Simulation summary

crystal  space group  case  functional  result
(101)-oriented indium monobismuthide surface  #129  3.5 Å film  SevenNet-l3i5 (machine-learned potential)  surface energy per unit area 0.3 J/m^2
potassium lithium arsenide KLi$_2$As  #166  -  PBEsol  average electron effective mass 0.17 m_0
Ir-Ni-Cu-Al compound IrNi$_3$CuAl$_5$  #99  (110) slab, 4.1 Å film  HISS  DOS within ~0.2 eV of E$_F$ 0.412 states/eV per atom
Ti3Ir2Pd  P4/mmm  neutral Pd-on-Ir antisite, 24-atom cell, from the pure elements  SOGGA11  defect formation energy 0.7 eV